DFT results

PET-OMAD-S (machine-learned potential) predicts that CaRu4Sn6 (space group I-42m) has a cell volume per atom of 21 Å3/atom.

PET-OMat-S (machine-learned potential) predicts that the monoclinic tungsten diphosphide (0 1 0) surface (7.9 Å slab) has a γ_surf of 1.7 J/m2.

LDA gives Co3NiSe4S4 (space group C2/m, No. 12) (remark: doubtful: it includes the strain energy of another functional's geometry) a ΔE_mix vs. C2/m Co3NiSe8 and C2/m Co3NiS8 of -0.382 meV atom⁻¹.

LDA gives a neutral Zn-on-Mg antisite defect in magnesium zinc tin oxide MgZnSnO4 (space group Imma, No. 74) (28-atom supercell, elemental reference states) (remark: doubtful: it includes the strain energy of another functional's geometry) a ΔE_f of 2.6 eV.

HSE06 gives the (110) surface of Fe2CoPtNi2 (space group P4mm) (5.5 Å film) a vacuum work function of 4.5 eV.

HSE06 predicts that the (11-20) surface of Hg2Zn3Se3Te2 (space group R3m) (6.3 Å film) has a VBM depth below vacuum of 5.8 eV.

vdW-DF-cx gives Ba2CuP2O8 (space group C2/m) (remark: not the ground state) a largest local spin magnetic moment μ_spin of 0.000 μB.

rev-vdW-DF2 gives a neutral Ta vacancy in tantalum tungsten molybdenum selenide Ta2WMoSe8 (space group P-6m2, No. 187) (36-atom simulation cell) an electronic density of states near the Fermi level (within about 0.4 eV) of 0.369 states/eV per atom.

r2SCAN+D3(BJ) gives the tantalum niobium sulfide TaNb3S8 (space group R3m, No. 160) a cell volume per atom of 19 Å3/atom.

vdW-DF3-opt2 predicts that the (11-20) surface plane of mercury arsenide HgAs2 (space group P-3m1, No. 164) (7.4 Å slab) has a VBM depth below vacuum of 4.8 eV.

PBEsol gives Ga substituting for In in Ni3In intermetallic (space group P63/mmc, No. 194) (substitution level 1/6) an electronic density of states near the Fermi level (within about 0.4 eV) of 1.158 states/eV per atom, a total magnetization of the cell of 2.91 μB and a largest local spin magnetic moment μ_spin of 0.183 μB.

r2SCAN gives Fe6Co4PtNi intermetallic (space group Amm2, No. 38) an electronic density of states near the Fermi level (within about 0.4 eV) of 0.631 states/eV per atom, a spin polarization P close to the Fermi level of -60.22 % and a largest local spin magnetic moment μ_spin of 2.997 μB.